Calculations on Ca5SrTe6 (No. 12) with r²SCAN yield a directionally averaged hole effective mass (harmonic mean) of 0.355 m_e.